First-principles data

With r2SCAN+rVV10, we obtain for Fm-3m Li2S(111) on I4/mmm Pr2O2Te(101) a work of separation of 1.09 J/m2, a shortest film–substrate distance of 1.83 angstrom and a dipole-induced potential shift at the interface of 0.538 eV.
Calculations on Pnma Pd3B(010) on P3121 GaPO4(10-10) with r2SCAN+rVV10 (remark: this method failed a lab check: work of separation) yield a work of separation of 0.991 J/m2.
With r2SCAN+rVV10, we obtain for Fm-3m Al(100) on Pnma Ca2GeO4(100) (remark: this method failed a lab check: work of separation) a work of separation of 0.814 J/m2.
With r2SCAN+rVV10, we obtain for Nb$_2$O$_5$ (100) (B-type pentoxide structure) covered by Pd (111) (remark: this method failed a lab check: a work of adhesion's change between two substrates) a work of separation of 1.06 J/m2, a W$_{adh}$ (upper limit 2 × metal surface energy) of 1.06 J/m2 and a contact angle θ of 116 deg.
With r2SCAN+rVV10, we obtain for I-42d CuGaTe2(110) on P3221 SiO2(01-11) a work of separation of 0.146 J/m2, a shortest film–substrate distance of 1.82 angstrom and a dipole-induced potential shift at the interface of -0.685 eV.
With r2SCAN+rVV10, we obtain for an orthorhombic ScGe (001)/InSe (0001) (P6$_3$/mmc) stack (remark: this method failed a lab check: work of separation) a work of separation of 0.475 J/m2.
With r2SCAN+rVV10, we obtain for Pnma Cr3C2(001) on Fm-3m Cu(100) a work of separation of 3.77 J/m2, a shortest film–substrate distance of 2.26 angstrom and a work function of the film minus that of the substrate of 0.0694 eV.
Calculations on a tetragonal Si$_3$Ge (210) [diamond structure (310)]/trigonal CaMg$_2$As$_2$ (10-11) stack with r2SCAN+rVV10 yield a work of separation of 0.936 J/m2, a shortest film–substrate distance of 2.46 angstrom and a dipole-induced potential shift at the interface of 1.54 eV.